{"compound": "complex of one Mg impurity and an adjacent vacancy (CN = 4 vacant site) in polar-phase HfO2 with Δμ(O) = −3 eV", "method": "VASP (HSE06 single points, Freysoldt)", "first-electron trap depth [eV]": 1.92, "E_opt of the first trapped electron [eV]": 3.22}
{"compound": "four-coordinate F adjacent to Ti in Y2O3 (Δμ(O) = −4.5 eV)", "method": "VASP (PBEsol, Makov-Payne)", "first-electron trap depth [eV]": 1.04, "relaxation energy for the first trapped electron [eV]": 1.08, "Eb [eV]": -0.0591}
{"compound": "threefold oxygen vacancy next to the dopant in Sc-doped ZrO2 at Δμ(O) = −4.5 eV", "method": "VASP (HSE06 single points, Freysoldt)", "first-electron trap depth [eV]": 1.35, "E_opt of the first trapped electron [eV]": 2.37, "effective correlation energy U_eff [eV]": 0.598, "Eb [eV]": 0.784}